Computed values

With r2SCAN meta-GGA, we obtain for Ge at the Σ5 (001) twist grain boundary in fcc Rh (one solute atom per 0.72 nm²) (remark: this method missed its lab check) an impurity segregation energy from substitutional solution in bulk rhodium, energetically most favourable site (negative if bound) of -0.56 eV.